DFT results

* α-quartz germanium dioxide [No. 152], substitutional Mg on the Ge site (Mg(Ge)), charge +1, spin 3/2, about C2 symmetry, nucleus: Ge with 4 O at 1.73 to 1.75 Å, 4.03 Å from the atom with the most spin, mean of 2 alike: r2SCAN on HSE06 geometries (remark: a lower, rearranged state exists; the ground state is unsure) nuclear quadrupole coupling constant CQ of ⁷³Ge 10.5 MHz, integrated spin magnetization in the atom's Voronoi volume -0.007 electrons